DFT results

NbRu<sub>3</sub> [P4/mmm, #123], substitutional Cu on the Ru site (CuRu) (site 2 of 2), -1.6% biaxial strain in the (001) plane, 1/24 doping by DFT-r2SCAN → substitution energy E<sub>sub</sub> 0.1 eV
FeB-type TiSi (001) surface, t<sub>film</sub> = 5.0 Å by DFT-PBE → workfunction 4.3 eV
Cr<sub>3</sub>Si [Pm-3n, #223], substitutional As on the Si site (AsSi), 1 of 8 replaced by DFT-PBEsol → substitution energy E<sub>sub</sub> 0.9 eV
Rb2S, (111) film, about 9 Å thick, with Cs for the outermost Rb by DFT-r2SCAN → E<sub>vac</sub> − E<sub>VBM</sub> 2.5 eV
GaB<sub>2</sub>P<sub>3</sub> [P3m1, #156], substitutional Se on the P site (SeP) (next to 1 B), 1 of 12 replaced by SCAN (remark: doubtful: it includes the strain energy of another functional's geometry) → substitution energy E<sub>sub</sub> 1.2 eV
Au2Al, (110) film, about 9 Å thick by DFT (LDA) → cell length a 4.676 Å, b lattice parameter 8.743 Å, mean NN distance 2.706 Å, geometric thickness (center to center of the outermost atoms) 7.070 Å
Ta<sub>3</sub>Nb<sub>3</sub>C<sub>2</sub>N<sub>4</sub> [Cm, #8] by MACE-MPA-0 (machine-learned potential) → B<sub>0</sub> 322 GPa
In3GaTe2Se2 [P3m1], Ge substituting for In (next to 1 In and 3 Te), 1 in 12 by PET-OMat-S+D3(BJ) (machine-learned potential) → substitution energy E<sub>sub</sub> 0.7 eV